First-principles data

r2SCAN run on Ti2W10Re3Mn (space group R-3m, no. 166) finished: bulk elastic modulus = 280 GPa
r2SCAN run on Zn2(SeO3)(SeO4) (space group P1, no. 1) finished: bulk elastic modulus = 41 GPa
r²SCAN+U run on usovite-type Ba2CaCoFe2F14 finished: bulk elastic modulus = 67 GPa
r²SCAN+rVV10 run on NiNb6S8 (space group P-3, no. 147) finished: bulk elastic modulus = 101 GPa